crystal; symmetry; method; remark; energy difference ΔE with respect to the P63/m phase [meV atom⁻¹]
gamma-Si3N4; Fd-3m; RPBE+D3; doubtful: it includes the strain energy of another functional's geometry; 97.66